| compound | space group | expt. | method | formation energy [eV per atom] |
|---|---|---|---|---|
| C32H40N2S2 | P-1 | - | r2SCAN+rVV10 | -0.1 |
| cesium sulfate | Pnma | formation enthalpy -1443 kJ/mol (298 K) | r2SCAN meta-GGA | -2.0 |
| Sr2ScInSe5 | Cmc21 | - | r2SCAN+rVV10 | -1.8 |
| YbPt intermetallic | Pnma | - | r2SCAN meta-GGA | -1.2 |
| CsTl2ScF6 | P21/c | - | r2SCAN meta-GGA | -3.1 |
| NbCo2Pd intermetallic | P4/mmm | - | r2SCAN meta-GGA | -0.1 |
| HfNbIn2 intermetallic | P4/mmm | - | r2SCAN meta-GGA | -0.2 |
| BaAg2Zn intermetallic | R3m | - | r2SCAN meta-GGA | -0.2 |